1. delafossite copper aluminum oxide (R3̄m, No. 166), W on the Cu site, substituted fraction x = 1/16: HSEsol theoretical energy gap between occupied and unoccupied states 1.288 eV, total spin magnetic moment of the cell 4.993 μ_B, highest spin moment of any atom 2.991 μ_B
2. In7GaSe8, neutral Ga-on-Se antisite (site 3 of 4) in a sheet, 32-atom cell: DFT (PBEsol) theoretical energy gap between occupied and unoccupied states 0.000 eV